Calculated properties

r2SCAN run on Au2CuTaTe4 in P-42m finished: volume = 29.4 Å³/atom
Boltzmann equation in r²SCAN run on stishovite (SiO2) in P42/mnm, temperature: 600 finished: r²SCAN-calculated mean κph at 600 K = 34.8 W/(m K), minimum over directions of the lattice thermal conductivity κl at 600 K from r2SCAN Boltzmann transport = 26.75 W/(m K), anisotropy factor κ_lat(max)/κ_lat(min) at T = 600 K from the BTE with the r2SCAN meta-GGA = 1.90, average phonon linewidth-to-frequency ratio at 600 K from the Boltzmann transport equation with r2SCAN = 1.20 %, wave-like tunneling fraction of the lattice thermal conductivity at 600 K from the Boltzmann transport equation with r2SCAN = 2.00 %
r2SCAN run on HgGa2SiAs4 in I-42m finished: E_form = -0.24 eV per atom
r2SCAN run on CaGa2Mg2P4 in R-3m finished: calculated smallest direct gap = 0.65 eV
DD-r²SCANH run on B3CaO7Sc in P21 finished: bandgap difference (lowest direct − fundamental, DD-r2SCANH) = 0.10 eV
r²SCAN+rVV10 run on As4Cs2P3Tl in Cc, (010) face finished: surface formation energy = 0.23 J/m^2
Boltzmann equation in r²SCAN+U run on F4LiOW in P4/n, temperature: 300 (remark: without scattering by spins) finished: orientation-averaged phonon thermal conductivity at T = 300 K from r²SCAN+U Boltzmann transport calculations = 2.29 W/(m K), lattice thermal conductivity along the least conductive direction at 300 K (r2SCAN+U) = 1.32 W/(m K), κ_lat anisotropy (most conductive over least conductive direction) at T = 300 K calculated with r2SCAN+U = 3.2
r²SCAN+U run on CoFeO4V in P41 finished: net magnetic moment μ = 0.00 μB/atom
r2SCAN run on CdO2Tl in P4/mmm finished: smallest principal value of ħω_p = 4.14 eV, intermediate principal plasma energy normalized to the largest = 0.84, α_sol (flat surface) = 54 %, luminous transmittance in daylight (10 nm film) = 91 %, plasmonic quality factor −ε1/ε2 at 633 nm = 0.00, R(633 nm) = 19 %
perturbation theory (r²SCAN) run on SnGeTe2 in R3m finished: ion-clamped dielectric constant passed to AMSET = 38.8
r2SCAN run on Al7N8Y in P3m1 (remark: without LO-TO splitting) finished: highest optical phonon frequency at Γ = 779 cm⁻¹
r2SCAN run on Ga4Pt in Im-3m finished: E_form = -0.08 eV per atom